Simulation summary

## Li4O7P2 (P-1)
GW (G₀W₀@r²SCAN) results
computed band-gap energy: 9.63 eV

## Ag2ScZn6 (Immm)
DFT (r2SCAN) results
DOS(EF): 0.36 per eV per atom

## B4Ca2Ir2Ru3 (Fmmm)
DFT (r2SCAN) results
free-carrier plasma energy without interband screening: 3.24 eV
minimum principal-axis bare plasma energy ħω_p,min: 2.90 eV
lowest plasmon frequency: 15.62 eV
localised surface plasmon Q factor (−ε1/ε2) for 633 nm light: 0.17
percentage of solar radiation absorbed by an opaque slab: 46 %
daylight transmission at 10 nm thickness: 43 %

## Ac2Au3Al4Ge (P-4m2)
DFT (r2SCAN) results
ρ × λ (worst axis): 33.1 ×10⁻¹⁶ Ω m²

## TiTaTe4 (C2/m)
r²SCAN+rVV10 results
DOS(EF): 0.53 per eV per atom

## CaPd2Al10 (Cmcm)
DFT (r2SCAN) results
imaginary part of the dielectric constant due to interband transitions at 3 eV: 16
imaginary part of the dielectric constant due to interband transitions at 5 eV: 5.1

## Pd2MnIn (Fm-3m)
DFT (r2SCAN) results
plasma frequency ωp: 7.35 eV
√⟨v_F²⟩: 9.11 ×10⁵ m/s
figure of merit ρ0λ: 8.51 ×10⁻¹⁶ Ω m²
current spin polarisation P: 21 %

## AuNbNiTi (P4mm)
DFT (r2SCAN) results
average net Bader charge per Ti atom: 1.25 e
average net Bader charge per Nb atom: 0.40 e
average net Bader charge per Ni atom: -0.52 e
average net Bader charge per Au atom: -1.12 e

## Ca2Pd4Ge3 (Cmce)
DFT (r2SCAN) results
plasma frequency ωp: 4.00 eV
√⟨v_F²⟩: 5.14 ×10⁵ m/s
figure of merit ρ0λ: 17.0 ×10⁻¹⁶ Ω m²
smallest intraband plasma frequency: 3.91 eV
ħω_p (max): 4.10 eV
resistivity scaling figure of merit ρλ for the best axis: 16.0 ×10⁻¹⁶ Ω m²

## Mg14TiY (Pm)
DFT (r2SCAN) results
shear modulus of elasticity: 19.8 GPa
E: 51.0 GPa
Poisson coefficient: 0.29
volumetric mass density: 2.16 g/cm^3
hydrostatic bulk modulus: 40.4 GPa
Ranganathan–Ostoja-Starzewski anisotropy index: 4.3

## GeNi8Pt2 (C2/m)
DFT (r2SCAN) results
average Bader volume of Ni: 10.4 Å3
average Bader volume of Pt: 16.2 Å3
average Bader volume of Ge: 12.6 Å3

## Mg5Pd2Y (Immm)
DFT (r2SCAN) results
shear modulus of elasticity: 23.4 GPa
E: 62.2 GPa
Poisson coefficient: 0.33
volumetric mass density: 4.17 g/cm^3
hydrostatic bulk modulus: 61.3 GPa
Ranganathan–Ostoja-Starzewski anisotropy index: 1.9

## La2SnO2Se3 (Pnma)
DFT (r2SCAN) results
electric field gradient Vzz at La: 12.5 ×10²¹ V/m²
La quadrupolar asymmetry parameter ηQ: 0.05
modulus of the lanthanum nuclear quadrupole coupling e²Qq/h: 62.3 MHz
highest La NQR frequency: 13.3 MHz
electric field gradient Vzz at Sn: -13.0 ×10²¹ V/m²
Sn quadrupolar asymmetry parameter ηQ: 0.57

## F7MnYb (P21)
r²SCAN+U results
E_hull: 0.0 meV/atom
volumetric mass density: 5.16 g/cm^3
formation enthalpy with spin-orbit coupling: -3.256 eV atom⁻¹

## RhRu6Ta5 (Immm)
DFT (r2SCAN) results
single-crystal elastic constant C11: 401 GPa
single-crystal elastic constant C12: 226 GPa
single-crystal elastic constant C13: 202 GPa
single-crystal elastic constant C22: 375 GPa
single-crystal elastic constant C23: 215 GPa
single-crystal elastic constant C33: 401 GPa

## MgTe (P63/mmc)
r²SCAN+rVV10 results
bulk modulus B0: 52 GPa